First-principles data

A surface Ru atom (bonded to 6 Al and 4 Ru, and to C and O of the adsorbate; 0.1 Å above the adsorbate-free surface's top heavy atom) beside intact adsorbed HCOOH on clean RuAl(110) (coverage 1.00 per nm²) was studied in r2SCAN on r2SCAN+rVV10 geometries (remark: at best metastable, as a reacted form is lower), where its ground-state q_Bader(Ru) equals -1.19 e and its Q_Bader of Ru (final state, incl. core-hole charge) equals -1.17 e. 3-atom Pd nucleus on a Cu(111) substrate (lowest form found, unreacted with the surface) was studied in r2SCAN+rVV10 (remark: this method missed its lab check), where its energy per atom to break the cluster up completely into isolated adatoms on the surface equals 0.30 eV, its reaction energy for cluster(N) → cluster(N−1) + isolated adatom, all adsorbed equals 0.55 eV and its mean adsorption energy per atom relative to free atoms (positive = exothermic) equals 3.85 eV. N migration by the interstitial mechanism in Nb (Im-3m) (under 1 bar of N2, as if the solution stayed dilute and no compound formed) was studied in r2SCAN+rVV10 + harmonic transition-state theory on rescaled r2SCAN geometries and vibrations (remark: the same calculation in r2SCAN missed its lab check on diffusivities; beyond the dilute limit, so only a formal value), where its base-10 logarithm of the permeability in atoms per meter per second at 100 °C equals 38.3, its base-10 logarithm of the permeability in atoms per meter per second at 400 °C equals 29.3 and its base-10 logarithm of the permeability in atoms per meter per second at 800 °C equals 25.2. HfAl (Cmcm) (0.2 at.% excess Al) was studied in RPBE + transition-state theory with r2SCAN vibrations (remark: the same calculation in r2SCAN missed its lab check on diffusion in compounds; a lower path may exist), where its local Arrhenius slope −kB ∂ln D/∂(1/T) at 300 °C for net-transport, non-tracer D of whole formula units along a equals 3.62 eV, its base-10 logarithm of the formula-unit diffusion coefficient for net, non-tracer transport parallel to a, in cm²/s, at 100 °C equals -51.4, its base-10 logarithm of the formula-unit diffusion coefficient for net, non-tracer transport parallel to a, in cm²/s, at 300 °C equals -34.6 and its base-10 logarithm of the formula-unit diffusion coefficient for net, non-tracer transport parallel to a, in cm²/s, at 400 °C equals -29.8. the reaction Ru(EtCp)(dmpd)* + H* → Ru(EtCp)* + Hdmpd* on Ru(0001) precovered with 10.1 H per nm² (1.59 nm² cell, Hdmpd: 2,4-dimethyl-1,3-pentadiene, dmpd: 2,4-dimethylpentadienyl) was studied in RPBE//rev-vdW-DF2 (remark: the barrier may be too high, as the path starts above the reactants' lowest state; the search may have missed a lower arrangement of the layer; the path may rise further; only an estimate, as no saddle converged), where its Ea relative to separately adsorbed reactants equals 1.38 eV. The reaction HfCl4 → HfCl3* + Cl* on clean TiC(100) (1.21 nm² cell) was studied in RPBE//r2SCAN+rVV10 (remark: r2SCAN+rVV10 missed its lab check on barriers), where its activation energy from the adsorbed state equals 1.40 eV and its transition-state level, with the zero of energy at the separated reactants equals 0.64 eV. Within optB88-vdW//rev-vdW-DF2, CH₃CCHC(ads) → CH₂CCHC(ads) + H(ads) on NiSi(111) with mixed Ni/Si termination (remark: not checked against measurements) is found to have an energy change of the surface reaction, each species adsorbed on its own of 0.19 eV. Within ωB97M-V//ωB97X-D3(BJ), the gas-phase dissociative electron attachment e⁻ + Ru(allyl)I(CO)3 → RuI(CO)3 + allyl⁻ (remark: not checked against measurements) is found to have a 0 K thermochemical limit for the reaction of 2.02 eV. Within ωB97M-V//PBE0-D3(BJ), the gas-phase reaction SbH2(NEt2) → SbH + HNEt2 (remark: not checked against measurements) is found to have a ΔH_298K for the reaction of 65.7 kJ mol⁻¹, a Gibbs free energy of reaction at 298 K and 1 bar of 22 kJ mol⁻¹, a Gibbs free energy of reaction at 500 K and 1 bar of -8 kJ mol⁻¹ and a Gibbs free energy of reaction at 700 K and 1 bar of -37 kJ mol⁻¹. a single Rh adatom on freestanding graphene with a divacancy passivated by 4 H atoms, one per edge atom was studied in r2SCAN+rVV10 (remark: not checked against measurements; a trap on the path costs more to leave; leaving the opening costs more), where its penetration barrier through the sheet from the landing site equals 0.40 eV. Within r2SCAN+rVV10, the band of the symmetric N-H stretch of weakly hydrogen-bonded NH2 bonded to Si (5 modes per cell) at the reacting site before the step N-H* + Hf(NMe2)4 → N-Hf(NMe2)3* + HNMe2 on NH₂/NH-terminated β-Si₃N₄(0001) (6.0 NH₂ nm⁻², 6.0 NH nm⁻²) (1.5 nm² cell) (remark: such values missed their lab check in r2SCAN+rVV10) is found to have a mean harmonic wavenumber weighted by IR intensity of 3498 cm-1 and a ν̃_harm with H replaced by ²H of 2529 cm-1. An O atom (bonded to 2 Ga and 1 Zn; 2.79 Å from the defect) at an O vacancy holding two H (charge 0; as two H on metals; the missing O was bonded to 1 In, 1 Ga and 2 Zn; nearest metals Ga at 1.9 Å, Zn at 2.2 Å, In at 2.4 Å, Zn at 2.5 Å and Ga at 3.5 Å) in a-InGaZnO₄ model prepared by cooling at 3 K/ps was studied in LAK on r2SCAN geometries (remark: such values missed their lab check; a learned potential made the glass), where its nuclear quadrupole coupling constant C_Q of ¹⁷O equals 4.31 MHz. Within rev-vdW-DF2//r2SCAN+rVV10, the reaction Si-H* + PH2(tBu) → Si-PH(tBu)* + H2 (PH2(tBu) = (tert-butyl)phosphine) on Si(100)-(2×1), with one H on each dimer atom (1.18 nm² cell) (remark: not checked against measurements; the gaseous product is hardly bound there) is found to have an energy of the adsorbed products relative to the separated reactants of -0.07 eV. Within PBEsol, polar orthorhombic (Pca21) HfO2 with uncompensated vacancies on 3.12% of the O sites ((111) film at +2% biaxial strain, Hf32O62 cell) (remark: not checked against measurements) is found to have an a of 5.273 Å, a b-axis lattice parameter of 5.059 Å and a c-axis lattice constant of 5.055 Å. perovskite SrHfO3 with 2 La for Sr and 1 Sr vacancy in 8 formula units (lowest arrangement found, stress-free, space group Pm, pseudocubic axes a ≤ b ≤ c) was studied in LDA (remark: the same calculation in PBEsol on the r2SCAN+rVV10 structure missed its lab check), where its optical dielectric constant along the a axis equals 4.50, its ε∞ (E ∥ b) equals 4.52 and its ε^∞_cc equals 4.54. Within LDA, perovskite SrHfO3 with 1 Y for Hf and 1 Nb for Hf in 8 formula units (lowest arrangement found, stress-free, space group P-1, pseudocubic axes a ≤ b ≤ c, single domain at 0 K and fixed strain) (remark: the same calculation in r2SCAN+rVV10 missed its lab check) is found to have a smallest principal value of the zero-frequency dielectric tensor of 29.0, an intermediate principal value of the static permittivity tensor of 36.2 and a largest principal static dielectric constant of 44.3.